Computed values

When cubic Ag3TaSe4 (space group P-43m) is calculated with PBEsol (remark: without LO-TO splitting), the maximum zone-center phonon frequency (no LO-TO splitting) is 250 cm-1.